With HISS, we obtain for the (010) surface of Rh2Pd13 (P-1) (11.6 Å film) a density of states within about 0.2 eV of the Fermi level of 0.380 states/eV per atom, a spin polarisation near the Fermi level of -53.50 % and a largest spin moment on one atom of 1.802 μB. With r2SCAN+SOC, we obtain for the (10-10) surface of Y2RuIn3 (P63/mmc) (15.0 Å film) a density of states within about 0.2 eV of the Fermi level of 0.641 states/eV per atom.